{"compound": "Mo1 Rh8 Ta1", "space_group": "Cmmm, #65", "system": "-2% biaxial strain parallel to (001)", "method": "PET-OMat-S (machine-learned potential)", "mean atomic volume [Å³/atom]": 14}
{"compound": "Cu1 Ga1 Sc1 Te4", "space_group": "P222, #16", "method": "HSE06 hybrid DFT", "remark": "doubtful: it includes the strain energy of another functional's geometry", "formation energy per atom [eV per atom]": -0.5}
{"compound": "beta-SrGeP2O8", "method": "HSE06 hybrid DFT", "computed direct gap E_g,dir [eV]": 6.645, "median optical excitation energy [eV]": 14.52}
{"compound": "Ge1 Mg1 N2", "space_group": "R-3m, #166", "method": "DFT (PBEsol)", "formation energy per atom [eV per atom]": -0.5}